First-principles data

We ran r2SCAN on Y at the Σ9 (114)[1-10] symmetric tilt grain boundary in bcc Mo (substituting on the most compressed Mo site, one solute atom per 0.84 nm²) (remark: this method missed its lab check) and found that its energy change on moving the solute from a substitutional site in bulk Mo to the segregation site is 0.69 eV.